Calculated properties

LiFeC2O6 (space group R-3), H substituting for O, 1 in 24 | HSE06 (remark: not the ground state) | calculated maximum bandgap in the neighbourhood of the Fermi energy: 1.337 eV | calculated HOMO-LUMO energy gap ΔE$_{HL}$: 0.660 eV | net μ$_{spin}$ per cell: 19 μ_B | maximum site-projected spin moment: 4.229 μ_B